{"formula": "NbSSe", "sg": "P-6m2", "case": "+1.5% uniaxial strain along [0001]", "xc": "DFT (LDA)", "strain energy [meV/atom]": 0.936, "uniaxial stress (tension positive) [GPa]": 0.915}
{"formula": "AuGaTe2", "sg": "P3m1", "case": "+1% biaxial strain in the (0001) plane", "xc": "PET-MAD-S 1.6 (machine-learned potential)", "strain energy [meV/atom]": 1.965, "mean biaxial stress (tension positive) [GPa]": 1.017}
{"formula": "TiZr2TaSe8", "sg": "C2/m", "case": "-0.75% biaxial strain in the (100) plane", "xc": "PBE+D3(BJ)", "strain energy [meV/atom]": 1.069, "mean biaxial stress (tension positive) [GPa]": -1.036}
{"formula": "HfZrN2", "sg": "P-3m1", "case": "-1.5% uniaxial strain along [11-20]", "xc": "MACE-MPA-0 (machine-learned potential)", "strain energy [meV/atom]": 3.450, "uniaxial stress (tension positive) [GPa]": -6.201}
{"formula": "scandia", "sg": "R-3c", "case": "-3% uniaxial strain along [1-100], other dimensions held", "xc": "rigid-ion Morse (force field)", "strain energy [meV/atom]": 11.77, "uniaxial stress (tension positive) [GPa]": -10.99}
{"formula": "ScGaB2N4", "sg": "Amm2", "case": "+0.5% uniaxial strain along [010]", "xc": "DFT-PBEsol", "strain energy [meV/atom]": 0.204, "uniaxial stress (tension positive) [GPa]": 1.681}
{"formula": "orthorhombic potassium niobate", "case": "-1% uniaxial strain along [100]", "xc": "DFT-PBE", "strain energy [meV/atom]": 0.993, "uniaxial stress (tension positive) [GPa]": -2.365}
{"formula": "Ga6AlP2As5", "sg": "Cm", "case": "+1% uniaxial strain along [100]", "xc": "SevenNet-l3i5 (machine-learned potential)", "strain energy [meV/atom]": 0.469, "uniaxial stress (tension positive) [GPa]": 0.671}
{"formula": "SnGe3Te4", "sg": "Pm", "case": "+2% biaxial strain in the (001) plane", "xc": "DFT (LDA)", "strain energy [meV/atom]": 5.144, "mean biaxial stress (tension positive) [GPa]": 1.522}
{"formula": "Cd7SSe2Te4", "sg": "Cm", "case": "+1.6% biaxial strain in the (001) plane", "xc": "DFT-PBE", "strain energy [meV/atom]": 1.898, "mean biaxial stress (tension positive) [GPa]": 0.639}
{"formula": "VCoSi", "sg": "F-43m", "case": "+3% biaxial strain in the (001) plane", "xc": "DFT-PBEsol", "strain energy [meV/atom]": 25.81, "mean biaxial stress (tension positive) [GPa]": 10.36}
{"formula": "SnGeSi4", "sg": "Imm2", "case": "+1% biaxial strain in the (001) plane", "xc": "GFN1-xTB (tight binding)", "strain energy [meV/atom]": 1.512, "mean biaxial stress (tension positive) [GPa]": 1.005}